{"formula": "ScCp adsorbed on Al/Sc-terminated Al3Sc(111)", "xc": "rev-vdW-DF2", "shortest bond from adsorbate Sc to surface Al [Å]": 2.77, "shortest bond from adsorbate Sc to surface Sc [Å]": 3.69, "longest Sc-C bond length within the adsorbate [Å]": 2.48, "longest C-C bond length within the adsorbate [Å]": 1.43}